First-principles data

r²SCAN gives a (130)-oriented surface of orthorhombic Sc3ON2 in Immm a WF of 1.6 eV. band alignment in G0W0 (on r2SCAN's bands) predicts that a (010)-oriented surface of triclinic CaCs7Te5F23 in P-1 (remark: from the mean of two faces 1.4 eV apart; the crystal distorts in a learned potential) has an IP (G0W0, most stable surface) of 5.95 eV and an EA (G0W0) of 1.11 eV. r²SCAN gives HgZn2BeTe4 in I-42m a net magnetization of 0.0 Bohr magnetons per atom. r²SCAN predicts that monoclinic AlY2N3 in C2/c has a shear modulus of 81 GPa and a Young's modulus E of 206 GPa. r²SCAN gives tetragonal CdW3TaTi in P4/nmm a cell volume per atom of 17 Å^3/atom. HSE predicts that triclinic Al8In10ZnSiP20 in P1 has a calculated fundamental gap including spin–orbit effects of 2.26 eV. r²SCAN gives the (310) surface of HfTi4N5 in I4/m a WF of 2.6 eV. r2SCAN+rVV10 predicts that orthorhombic Mo2NbCuS6 in Pnma has a net magnetization of 0.0 Bohr magnetons per atom. r2SCAN+rVV10 predicts that monoclinic Bi2K6O in C2/c has a shear modulus of 8 GPa and a Young's modulus E of 21 GPa. HSE predicts that monoclinic MgCu2SiTeSe3 in Cm has a calculated minimum direct band gap of 1.79 eV. r²SCAN predicts that trigonal Hf2Lu3N4 in P-3m1 has a cell volume per atom of 14 Å^3/atom. HSE06 with spin-orbit coupling where it matters, at 300 K gives orthorhombic Al3AgAs2S2 in Pmc2_1 (carriers: holes) a valence-band DOS effective mass md* from HSE06 of 0.89 m0. GGA-PBEsol predicts that rhombohedral Ti7C6 in R-3 has a ρ_calc of 4.86 g/cm³, a decomposition energy ΔEd (compound minus competing phases) of -8 meV/atom and a density of states at the Fermi energy of 0.21 per eV per atom. r2SCAN+U predicts that delafossite CuYO2 in R-3m has a B0 of 126 GPa. r2SCAN+U predicts that monoclinic V3HfO9 in Cc has a shear modulus of 25 GPa and a Young's modulus E of 62 GPa. r²SCAN gives a (118)-oriented surface of tetragonal CuLa2LiO2Se2 in P4/nmm a surface formation energy of 0.8 J m⁻².